GGA-PBEsol predicts that AgCuGa2O4 [P-6m2, no. 187] has an elastic constant C33 of 464.7 GPa, an elastic constant C44 of 20.92 GPa and a Poisson's ratio ν_H in the Hill approximation of 0.349.

TASK gives F6HgMgRb2 [Fm-3m, no. 225] a m_e* of 0.88 m_0.

SevenNet-0 (machine-learned potential) predicts that Cs2FeH4 [I4/mmm] has a volume per atom of 25.0 A^3/atom.

r2SCAN meta-GGA gives BaO12Sc2Te4 [P-1, no. 2] (under uniaxial strain of -1.2% in the [100] direction) a volume per atom of 16.9 A^3/atom.

MACE-MPA-0 (machine-learned potential) gives Co4MoNi2W [Cmmm, no. 65] (+2.4% biaxial strain parallel to (010)) a volume per atom of 11.9 A^3/atom.

PET-OMat-S (machine-learned potential) predicts that RuCu3Ga5 [I-4m2] has an elastic constant C44 of 35.60 GPa, a Poisson's ratio ν_H in the Hill approximation of 0.393, a longitudinal sound speed in the polycrystalline material of 4.071 km/s, an aggregate shear-wave velocity V_S of 1.711 km/s and an elastic Debye temperature θ_D of 228.2 K.

GGA-PBEsol predicts that ordered Sr0.75Ca0.25Ag2 [C2, no. 5] (P = 2 GPa) has a volume per atom of 23.1 A^3/atom.

r2SCAN meta-GGA gives Mg2Cd3ZnS6 [P2/m] (-3% uniaxial strain along [001]) a lattice constant a of 6.565 Å, a b of 3.803 Å, a lattice constant c of 9.017 Å, a ρ of 4.747 g/cm³ and a mean lateral strain ε_lat of 0.305 %.

mTASK predicts that AuF6P [Fm-3m, no. 225] has a calculated electronic band gap of 2.72 eV.

GGA-PBEsol predicts that Ag2Co5Ir [Amm2, no. 38] (under uniaxial strain of +0.5% in the [001] direction) has a calculated electronic band gap of 0.00 eV.

HSE06 hybrid DFT gives B6ScV2 [P6/mmm, no. 191] a compression modulus of 268 GPa.

GGA-PBEsol predicts that KS2Zr [R-3m, no. 166] has a near-Fermi-level density of states (DOS, window half-width ≈ 0.2 eV) of 0.419 states/eV per atom, a ⟨v_F⟩ of 4.995 10⁵ m/s, a Voigt–Reuss–Hill shear modulus of 38.46 GPa, a Hill-averaged Young's modulus of 95.61 GPa, an elastic constant C11 of 119.5 GPa and an elastic constant C12 of 30.79 GPa.

SevenNet-0 (machine-learned potential) gives LuO6RuSr2 [P4/mmm, no. 123] (remark: not the ground state) a Voigt–Reuss–Hill shear modulus of 48.66 GPa, a Hill-averaged Young's modulus of 129.6 GPa, an elastic constant C11 of 233.4 GPa, an elastic constant C12 of 70.74 GPa, an elastic constant C13 of 71.22 GPa and an elastic constant C33 of 267.0 GPa.

EAM (force field) predicts that Al4Co5Fe [P4/mmm, no. 123] (P = 15 GPa) has a volume per atom of 11.7 A^3/atom.

GGA-PBEsol gives B2CEr [Pmma, no. 51] a spin polarization near E_F of -74.73 % and a largest on-site spin moment of 2.573 Bohr magnetons.

GGA-PBEsol predicts that KLiS2Zn [I-4m2, no. 119] (lattice parameters set to RbLiZnS2 values) has a calculated electronic band gap of 2.40 eV.